Simulation summary

PET-OMat-S (machine-learned potential) run on TiMoSi2 (P21/m), (010) surface, 4.0 Å film finished: surface energy = 1.82 J/m²